Computed values

The reaction O-H* + Ru(tmm)(CO)3 → O-Ru(CO)3(tmm·H)* (Ru(tmm)(CO)3 = tricarbonyl(trimethylenemethane)ruthenium) at a full inhibitor layer of (dimethylamino)trimethylsilane (bound by SiMe3(NMe2) → SiC3H9* + C2H6N*; 0.7 per nm²) on amorphous SiO2 after drying, with exposed, strained Si and a free OH coverage of 1.4 per nm² (1.45 nm² cell) was studied in r2SCAN+rVV10 (remark: one patch of a glass that a learned potential made; the slab has a lower form), where its reacting H-C distance at the transition state equals 1.99 Å, its reacting Ru-O distance at the transition state equals 2.67 Å, its reacting O-H distance at the transition state equals 0.99 Å and its reacting Ru-C distance at the transition state equals 3.18 Å.